Computed values

crystal; symmetry; functional; result
C19H18N2; No. 2; r²SCAN+rVV10; "electron effective mass along an axis tilted 11 degrees from [11−1] 9.6 m0; me* (24° from a*) 46 m0"
Pr2SiO4Te; P21/c; DFT-r2SCAN; "electron effective mass along [010] 1.4 m0; effective mass of electrons along the crystallographic c axis 1.4 m0; effective mass of electrons normal to the (100) plane 8.2 m0"
K5AgP2; No. 194; r²SCAN+rVV10; "in-plane (ab) electron effective mass 0.34 m0; effective mass of electrons along the crystallographic c axis 0.21 m0"
Cs2LaPuS4; No. 10; r²SCAN+rVV10; "electron effective mass along [010] 3.1 m0; electron effective mass along an axis tilted 10 degrees from [101] 22 m0"